DFT results

With hybrid DFT (HSE06), we obtain for the tantalum tungsten molybdenum nitride TaW3Mo3N7 (space group Cm) a density of states within about 0.4 eV of the Fermi level of 0.400 states/eV per atom.
With hybrid DFT (HSE06), we obtain for Cu2ZnGeS4 (CZGeS) (space group C2) a hole mass (harmonic mean over directions) of 0.461 m_e.
Calculations on a Tl-on-In substitution (site 1 of 2) in MgRh4In3 intermetallic (space group I4/mmm) (16.7% Tl doping) with r²SCAN+SOC yield a density of states within about 0.4 eV of the Fermi level of 0.250 states/eV per atom.
With PET-OMat-S (machine-learned potential), we obtain for Pd2CuIn (space group I4/mmm) a volume of 15.7 Å³ per atom.
With r²SCAN+SOC, we obtain for Ti2TaRu4Al intermetallic (space group R3m) a density of states within about 0.4 eV of the Fermi level of 0.128 states/eV per atom.
Calculations on the magnesium cadmium zinc sulfide MgCdZnS3 (space group Imm2) with MS2 yield an electron effective mass of 0.21 electron masses.
Calculations on a neutral interstitial He atom in strontium copper phosphide SrCuP (space group P-6m2) (periodic cell with 24 atoms) with r²SCAN+SOC yield a density of states within about 0.4 eV of the Fermi level of 0.174 states/eV per atom.
With vdW-DF-cx+SOC, we obtain for the (1 0 0) surface plane of CaCo2Sn2 intermetallic (space group I4/mmm) (8.3 Å slab) a work function of 4.17 eV.
With evGW@r²SCAN, we obtain for GeAsF5 (space group P1) a computed band gap of 7.60 eV.
With hybrid DFT (HSE06), we obtain for the (11-20) surface plane of magnesium cadmium telluride Mg4CdTe5 (space group R3m) (9.1 Å slab) a mean distance to the nearest neighbour of 2.747 Å, a distance between the film's outermost nuclei of 7.451 Å and a shortest distance between two atoms of 2.725 Å.
With PET-MAD-S 1.6 (machine-learned potential), we obtain for the (1 0 0) surface plane of yttrium ruthenium antimonide YRuSb2 (space group P4/nmm) (13.0 Å slab) a surface energy of 1.09 J/m².
Calculations on an Al-on-vanadium substitution in palmierite-type strontium orthovanadate (25% Al doping) with PBEsol+U (remark: doubtful: the cell's symmetry or starting geometry may have kept it from a lower structure) yield a largest spin moment on one atom of 0.402 μB.
With r²SCAN+rVV10, we obtain for the (1 0 0) surface plane of barium copper oxide Ba2CuO3 (space group Immm) (9.4 Å slab) a surface energy of 1.49 J/m².
Calculations on a neutral Zn vacancy in BaAg10Zn2 (space group P-1) (26-atom cell) with r²SCAN+SOC yield a density of states within about 0.4 eV of the Fermi level of 0.316 states/eV per atom.
With PBEsol+DMFT, we obtain for As substituting for P in FePdP (space group P4/nmm) (1 in 8) a largest lasting moment of a d shell in the paramagnet of 0.544 μB and a largest instantaneous moment of a d shell of 1.735 μB.
Calculations on V3Cr4 intermetallic (space group R3m) with hybrid DFT (HSE06) (remark: doubtful: it includes the strain energy of another functional's geometry) yield a formation energy of 0.51 eV per atom.
With r²SCAN+D3(BJ)-ATM, we obtain for the (0 1 0) Ga5P3As2 surface (space group Cm) (3.9 Å slab) (remark: doubtful: it includes the strain energy of another functional's geometry) a surface energy of 0.75 J/m².
Calculations on the titanium molybdenum germanide TiMoGe4 (space group F222) with DFT (r2SCAN) yield a volume of 15.5 Å³ per atom.
With DFT (r2SCAN), we obtain for the (0 1 0) surface plane of Ca2NiCuSn4 intermetallic (space group Amm2) (6.5 Å slab) a mean distance to the nearest neighbour of 2.685 Å, a distance between the film's outermost nuclei of 5.329 Å and a shortest distance between two atoms of 2.441 Å.
With HSEsol, we obtain for the (1 1 1) surface plane of YbTl3 intermetallic (space group Pm-3m) (5.4 Å slab) a work function of 3.61 eV.
With DFT-LDA, we obtain for the (1 0 1) surface plane of V3Mo2Rh intermetallic (space group P4/mmm) (11.5 Å slab) a density of states within about 0.2 eV of the Fermi level of 0.925 states/eV per atom.
Calculations on a neutral Y self-interstitial in Y4FeGa12 intermetallic (space group Im-3m) (periodic cell with 34 atoms) with GAM yield a density of states within about 0.4 eV of the Fermi level of 0.396 states/eV per atom, a spin polarisation near the Fermi level of -17.56 % and a largest spin moment on one atom of 1.722 μB.
With hybrid DFT (HSE06), we obtain for a neutral interstitial H atom in anti-K2NiF4-type K4OBr2 (35-atom host supercell, chemical potentials taken from the elemental phases) (remark: doubtful: it includes the strain energy of another functional's geometry) a formation energy of 0.29 eV.
Calculations on the (0 0 1) surface plane of Ag8Sn intermetallic (space group I4/mmm) (6.1 Å slab) with DFT-LDA (remark: doubtful) yield a density of states within about 0.2 eV of the Fermi level of 0.256 states/eV per atom.
With r²SCAN+D3(BJ), we obtain for Br substituting for Te in MoSTe (space group P-6m2) (1 in 8) (remark: doubtful: the moment doesn't fit the electron count, so bands are partly filled on this k-mesh) a net spin moment of the cell of 0.501 μB and a largest spin moment on one atom of 0.097 μB.
With optPBE-vdW, we obtain for YAu5 intermetallic (space group F-43m) (remark: doubtful: it includes the strain energy of another functional's geometry) a formation energy of -0.45 eV per atom.
With hybrid DFT (HSE06), we obtain for BaGa3Al (space group I4mm) a computed band gap of 0.00 eV.
Calculations on a neutral Pd vacancy (site 3 of 3) in Mg6Pd5Sn (space group C2/m) (24-atom cell) with rev-vdW-DF2 yield a density of states within about 0.4 eV of the Fermi level of 0.350 states/eV per atom.
With r²SCAN+D3(BJ), we obtain for a neutral Pt-on-Zn antisite (next to 8 La) in La6PtZn5 (space group C2/m) (36-atom cell) a density of states within about 0.4 eV of the Fermi level of 0.742 states/eV per atom.
Calculations on Ni2Al intermetallic (space group Pnma) with DFT (PBEsol) yield a density of states within about 0.4 eV of the Fermi level of 0.617 states/eV per atom.
With optB86b-vdW+U+SOC, we obtain for scheelite-type strontium molybdate(VI) (space group I41/a) a computed widest gap near the Fermi level of 3.987 eV and a computed gap between filled and empty levels of 3.987 eV.
Calculations on Rb4In4Po3Te (space group Cm) with DFT (PBEsol) yield a formation energy of -0.55 eV per atom.